Calculated properties

a near-interface O vacancy with added NH, for a-SiO$_2$ on a-InGaZnO$_4$ (in the amorphous SiO$_2$, 0.3 Å away from interface 1) was studied in TASK (remark: one site in one model; a metastable level in HSE06; the passivant doesn't stay bonded at the defect; includes a wider rearrangement of the stack; an unsure charge correction; the same calculation in HSE06 missed its lab check), where its trap energy E$_T$ − E$_V$ for the +6/+5 transition, with respect to the a-InGaZnO$_4$ valence band equals 0.86 eV.